Calculated properties

Crystal; System; Theory; Remark; Initial-state N 1s binding-energy shift caused by the defect (one atom 3.3 Å from the defect's centre) [eV]; Initial-state N 1s binding-energy shift caused by the defect (one atom 3.4 Å from the defect's centre) [eV]
Al₀.₂₅Ga₀.₇₅N capped with Si₃N₄ on its polar surfaces; "Ga dangling bond (backed by three N) (charge -1; 0.5 Å into the Al0.25Ga0.75N from the interface at the metal face (0001) of Al0.25Ga0.75N; nearest its centre are Ga at 0.0 Å, N at 2.0 Å and N at 2.0 Å) in a stack"; PBEsol on HSE06 geometries; "atoms' shifts narrowly missed their lab check; one small model of the interface; the defect has rebonded away from its first site"; -0.25; -0.90